First-principles data

BaNi2Cu (R3m) was studied in r2SCAN, where its interband part of Im ε(ω) at a photon energy of 3 eV equals 10 and its interband part of Im ε(ω) at a photon energy of 5 eV equals 3.7.